Mg diffusion along the Cu(111)/N-terminated WC-type TaN(0001) coincidence interface, coincidence-site match of 4:3 surface cells, θ = 30°, TaN strain -0.6%, -0.6% | r²SCAN (remark: this method missed its lab check; an idealized interface) | Mg_Cu–V_Cu pair migration barrier along [-101]: 0.73 eV | Mg_Cu–V_Cu pair migration barrier along [1-21]: 0.73 eV